crystal  symmetry  functional  remark  net magnetic moment [μB/atom]
La2Fe2Se5  Cmc2_1  r²SCAN  -  0.00
h-GaTe  -  HSE06+D3  -  0.00
famatinite Cu3SbS4  I-42m  r2SCAN+rVV10  -  0.00
V3MoO6  R32  r²SCAN  the magnetic order is undecided  0.40
Rb2Bi2O5  P4/mmm  r2SCAN+rVV10  -  0.00
Ti2NbO6  P4_2/mnm  r2SCAN+rVV10  -  0.11
CdSnSbP  Cc  HSE  -  0.00
L12 ScIr3  Pm-3m  r²SCAN  -  0.00
CrP2O7  P21  r²SCAN  -  0.20
CoAl2  Fd-3m  r²SCAN  -  0.00
MgIn2S4  Fd-3m  r2SCAN+rVV10  -  0.00
SrCaLaBiO6  Pc  r2SCAN+rVV10  -  0.00
Tb2Ni3B6  Cmmm  r²SCAN  4f moments left out; the magnetic order is undecided  0.05
RaAs8  P-1  r²SCAN  -  0.00
AlSb(BO3)2  R-3  r²SCAN  -  0.00
δ-Ni3Sb  -  revTPSS  -  0.00
PdIrO4  P2/m  r²SCAN  -  0.00
Ba4Pt2Br  R-3m  r2SCAN+rVV10  -  0.00
Ba4PtO6  R-3c  r2SCAN0  -  0.00
ScTa2C3  Immm  r²SCAN  -  0.00
CsSi3As3  Pbam  r²SCAN  -  0.00
L12 Mn3Sb  -  r²SCAN  -  0.79
Nb2MoRu  Fm-3m  r²SCAN  -  0.00
Ba2Sc2O5  Pbam  PBE0  -  0.00